First-principles data

r²SCAN predicts that strontium tantalum oxide (SrTa3O4) [C2/m, no. 12] has an E_f of -2.52 eV atom⁻¹.
r²SCAN+U predicts that hafnium vanadium oxide (HfV2O5) [Cc, no. 9] has an E_f of -3.00 eV atom⁻¹.